Relaxed structures from a DFT study of SiClOCH3 adsorbed on Si-terminated ZrSi2(021) (axes c < a < b)

They can include metastable forms and reference structures, such as a clean host or a free molecule. Learned potentials proposed many of the starting structures, and made any amorphous part.

A slab (CClH3OSi37Zr18), relaxed in rev-vdW-DF2 with the first 30 atoms held:
61
Lattice="9.9472 0 0 -3.7619 9.2084 0 0 0 25" pbc="T T F"
Si 2.498 0.55 6
Si 4.559 3.619 6
Si 6.621 6.689 6
Si 7.399 1.712 6.352
Si -0.487 4.781 6.352
Si 1.575 7.851 6.352
Zr 9.669 0.187 7.045
Zr 1.783 3.256 7.045
Zr 3.845 6.326 7.045
Zr 4.782 1.242 7.301
Zr 6.844 4.311 7.301
Zr -1.041 7.381 7.301
Si -0.833 2.787 7.994
Si 1.229 5.856 7.994
Si 3.291 8.926 7.994
Si 2.007 0.879 8.345
Si 4.068 3.949 8.345
Si 6.13 7.018 8.345
Si 5.917 2.707 9.291
Si -1.969 5.777 9.291
Si 0.093 8.846 9.291
Si 8.756 0.8 9.642
Si 0.871 3.869 9.642
Si 2.932 6.939 9.642
Zr 3.141 2.345 10.335
Zr 5.202 5.414 10.335
Zr -2.683 8.484 10.335
Zr 6.14 0.33 10.591
Zr 8.202 3.4 10.591
Zr 0.316 6.469 10.591
Si 0.511 1.879 11.267
Si 2.556 4.944 11.259
Si 4.647 8.017 11.294
Si 5.378 3.051 11.652
Si -2.476 6.144 11.679
Si -0.437 9.194 11.674
Si 7.203 1.835 12.584
Si -0.679 4.913 12.648
Si 1.409 7.969 12.568
Si 2.245 2.959 12.96
Si 4.295 5.964 12.975
Si -3.522 9.084 13.022
Zr 4.543 1.405 13.643
Zr 6.6 4.447 13.611
Zr -1.226 7.582 13.71
Zr -0.4 2.469 13.82
Zr 3.713 8.657 13.844
Zr 1.665 5.564 13.875
Si 5.821 7.099 14.439
Si 1.845 1.098 14.524
Si 3.855 4.06 14.526
Si 7.026 1.974 14.929
Si 1.257 8.112 14.895
Si -0.835 4.88 15.04
Si 7.282 6.106 15.973
O -1.821 7.599 16.12
H -0.629 8.954 17.104
C -1.031 7.947 17.278
H -0.206 7.229 17.414
Cl 6.717 5.542 17.899
H -1.677 7.949 18.166

A slab (CClH3OSi37Zr18), relaxed in rev-vdW-DF2 with the first 30 atoms held:
61
Lattice="9.9472 0 0 -3.7619 9.2084 0 0 0 25" pbc="T T F"
Si 2.498 0.55 6
Si 4.559 3.619 6
Si 6.621 6.689 6
Si 7.399 1.712 6.352
Si -0.487 4.781 6.352
Si 1.575 7.851 6.352
Zr 9.669 0.187 7.045
Zr 1.783 3.256 7.045
Zr 3.845 6.326 7.045
Zr 4.782 1.242 7.301
Zr 6.844 4.311 7.301
Zr -1.041 7.381 7.301
Si -0.833 2.787 7.994
Si 1.229 5.856 7.994
Si 3.291 8.926 7.994
Si 2.007 0.879 8.345
Si 4.068 3.949 8.345
Si 6.13 7.018 8.345
Si 5.917 2.707 9.291
Si -1.969 5.777 9.291
Si 0.093 8.846 9.291
Si 8.756 0.8 9.642
Si 0.871 3.869 9.642
Si 2.932 6.939 9.642
Zr 3.141 2.345 10.335
Zr 5.202 5.414 10.335
Zr -2.683 8.484 10.335
Zr 6.14 0.33 10.591
Zr 8.202 3.4 10.591
Zr 0.316 6.469 10.591
Si 0.511 1.885 11.279
Si 2.571 4.953 11.284
Si 4.633 8.026 11.295
Si 5.42 3.049 11.647
Si -0.412 9.175 11.649
Si -2.483 6.125 11.665
Si 7.239 1.828 12.588
Si -0.651 4.895 12.572
Si 1.407 7.95 12.59
Si 2.258 2.937 12.926
Si 4.326 6.054 13.015
Si -3.597 9.061 13.018
Zr 4.592 1.367 13.594
Zr 6.618 4.469 13.649
Zr -1.27 7.534 13.657
Zr -0.393 2.51 13.828
Zr 1.653 5.547 13.847
Zr 3.72 8.639 13.886
Si 1.912 1.037 14.495
Si 3.914 3.984 14.464
Si 5.939 7.152 14.569
Si 7.031 1.982 14.929
Si -0.862 5.027 14.9
Si 1.19 8.088 14.929
Si 2.771 2.656 16.071
O 1.685 3.536 16.952
H 0.127 2.185 17.344
Cl 4.015 1.699 17.481
C 0.72 2.969 17.846
H 0.048 3.778 18.162
H 1.217 2.537 18.728

A slab (CClH3OSi37Zr18), relaxed in rev-vdW-DF2 with the first 30 atoms held:
61
Lattice="9.9472 0 0 -3.7619 9.2084 0 0 0 25" pbc="T T F"
Si 2.498 0.55 6
Si 4.559 3.619 6
Si 6.621 6.689 6
Si 7.399 1.712 6.352
Si -0.487 4.781 6.352
Si 1.575 7.851 6.352
Zr 9.669 0.187 7.045
Zr 1.783 3.256 7.045
Zr 3.845 6.326 7.045
Zr 4.782 1.242 7.301
Zr 6.844 4.311 7.301
Zr -1.041 7.381 7.301
Si -0.833 2.787 7.994
Si 1.229 5.856 7.994
Si 3.291 8.926 7.994
Si 2.007 0.879 8.345
Si 4.068 3.949 8.345
Si 6.13 7.018 8.345
Si 5.917 2.707 9.291
Si -1.969 5.777 9.291
Si 0.093 8.846 9.291
Si 8.756 0.8 9.642
Si 0.871 3.869 9.642
Si 2.932 6.939 9.642
Zr 3.141 2.345 10.335
Zr 5.202 5.414 10.335
Zr -2.683 8.484 10.335
Zr 6.14 0.33 10.591
Zr 8.202 3.4 10.591
Zr 0.316 6.469 10.591
Si 0.51 1.884 11.279
Si 2.569 4.953 11.295
Si 4.634 8.025 11.284
Si -2.473 6.107 11.647
Si -0.403 9.19 11.649
Si 5.4 3.052 11.665
Si 7.231 1.821 12.572
Si -0.655 4.885 12.588
Si 1.42 7.968 12.589
Si -3.565 9.077 12.926
Si 2.261 2.972 13.018
Si 4.278 5.984 13.015
Zr 6.613 4.462 13.649
Zr -1.228 7.51 13.594
Zr 4.554 1.396 13.657
Zr -0.411 2.484 13.828
Zr 3.737 8.65 13.846
Zr 1.656 5.566 13.886
Si 1.825 0.907 14.495
Si 6.039 7.148 14.463
Si 3.873 4.075 14.569
Si 7.029 1.966 14.9
Si -0.875 5.019 14.929
Si 1.21 8.117 14.929
Si -3.11 8.706 16.071
O 9.378 0.168 16.958
H 0.105 2.11 17.384
Cl -1.748 7.912 17.475
C -0.406 1.26 17.871
H 8.54 1.579 18.187
H 0.177 0.945 18.75

A slab (CClH3OSi37Zr18), relaxed in rev-vdW-DF2 with the first 30 atoms held:
61
Lattice="9.9472 0 0 -3.7619 9.2084 0 0 0 25" pbc="T T F"
Si 2.498 0.55 6
Si 4.559 3.619 6
Si 6.621 6.689 6
Si 7.399 1.712 6.352
Si -0.487 4.781 6.352
Si 1.575 7.851 6.352
Zr 9.669 0.187 7.045
Zr 1.783 3.256 7.045
Zr 3.845 6.326 7.045
Zr 4.782 1.242 7.301
Zr 6.844 4.311 7.301
Zr -1.041 7.381 7.301
Si -0.833 2.787 7.994
Si 1.229 5.856 7.994
Si 3.291 8.926 7.994
Si 2.007 0.879 8.345
Si 4.068 3.949 8.345
Si 6.13 7.018 8.345
Si 5.917 2.707 9.291
Si -1.969 5.777 9.291
Si 0.093 8.846 9.291
Si 8.756 0.8 9.642
Si 0.871 3.869 9.642
Si 2.932 6.939 9.642
Zr 3.141 2.345 10.335
Zr 5.202 5.414 10.335
Zr -2.683 8.484 10.335
Zr 6.14 0.33 10.591
Zr 8.202 3.4 10.591
Zr 0.316 6.469 10.591
Si 0.521 1.876 11.296
Si 2.573 4.948 11.262
Si 4.621 8.017 11.258
Si 3.346 0.007 11.68
Si 5.386 3.054 11.676
Si 7.44 6.12 11.652
Si 7.227 1.833 12.58
Si -0.683 4.901 12.583
Si 1.383 7.981 12.637
Si 4.309 6.037 12.948
Si 2.289 2.932 13.02
Si -3.587 9.039 12.984
Zr 6.606 4.475 13.645
Zr -1.284 7.517 13.612
Zr 4.595 1.443 13.719
Zr -0.413 2.514 13.849
Zr 1.662 5.536 13.809
Zr 3.73 8.637 13.871
Si 1.7 0.956 14.473
Si 3.907 4.165 14.477
Si 5.917 7.125 14.523
Si 7.069 1.973 14.917
Si -0.856 5.044 14.929
Si 1.243 7.95 15.016
Si -0.592 9.128 15.988
O 4.133 1.315 16.212
H 2.912 2.818 17.04
C 3.874 2.314 17.224
H 4.689 3.047 17.177
Cl -1.179 8.494 17.887
H 3.86 1.826 18.208

A slab (CClH3OSi37Zr18), relaxed in rev-vdW-DF2 with the first 30 atoms held:
61
Lattice="9.9472 0 0 -3.7619 9.2084 0 0 0 25" pbc="T T F"
Si 2.498 0.55 6
Si 4.559 3.619 6
Si 6.621 6.689 6
Si 7.399 1.712 6.352
Si -0.487 4.781 6.352
Si 1.575 7.851 6.352
Zr 9.669 0.187 7.045
Zr 1.783 3.256 7.045
Zr 3.845 6.326 7.045
Zr 4.782 1.242 7.301
Zr 6.844 4.311 7.301
Zr -1.041 7.381 7.301
Si -0.833 2.787 7.994
Si 1.229 5.856 7.994
Si 3.291 8.926 7.994
Si 2.007 0.879 8.345
Si 4.068 3.949 8.345
Si 6.13 7.018 8.345
Si 5.917 2.707 9.291
Si -1.969 5.777 9.291
Si 0.093 8.846 9.291
Si 8.756 0.8 9.642
Si 0.871 3.869 9.642
Si 2.932 6.939 9.642
Zr 3.141 2.345 10.335
Zr 5.202 5.414 10.335
Zr -2.683 8.484 10.335
Zr 6.14 0.33 10.591
Zr 8.202 3.4 10.591
Zr 0.316 6.469 10.591
Si 0.513 1.898 11.261
Si 2.578 4.956 11.271
Si 4.645 8.014 11.298
Si 3.335 0.005 11.652
Si 5.397 3.066 11.675
Si 7.446 6.112 11.674
Si 7.227 1.821 12.575
Si -0.681 4.91 12.636
Si 1.39 7.981 12.587
Si 2.225 2.938 12.949
Si 4.317 5.968 13.024
Si -3.544 9.108 12.979
Zr 4.543 1.404 13.644
Zr -1.265 7.547 13.614
Zr 6.595 4.423 13.693
Zr 1.676 5.568 13.827
Zr -0.401 2.494 13.877
Zr 3.702 8.636 13.857
Si 1.826 1.037 14.515
Si 3.797 3.999 14.513
Si 5.947 7.254 14.452
Si 7.032 1.927 14.907
Si 1.189 8.092 14.93
Si -0.762 5.062 15.015
Si -2.429 6.495 16.054
Cl 6.251 4.804 16.553
H -0.685 8.539 17.407
O -2.184 7.075 17.573
H -2.353 9.16 17.631
C -1.649 8.361 17.912
H -1.496 8.37 18.998
